Crystal  Space group  Case  Theory  Result
TiMoTe4  P-6m2  -  r²SCAN  density of states N(E) averaged over approximately EF ± 0.4 eV 0.310 states/eV per atom
In5N2PAs2  R3m  (11-20) surface, 7.9 Å film  GGA-PBEsol  ionisation energy 5.1 eV